ωB97M-V/SMD//B3LYP-D4 with no outer waters run on equilibrium in water between reactants [VO2(H2O)4]⁺ + C3H4O4 and products [VO2(C3H4O4)(H2O)3]⁺ + H2O, ligand, in any protonation state: malonate (remark: not checked against measurements, and ωB97M-V/SMD's mean absolute error on binding constants is 8.1 log units) finished: logarithmic equilibrium constant log K at 25 °C = -1.2, standard Gibbs free energy of reaction at 25 °C = 6.7 kJ/mol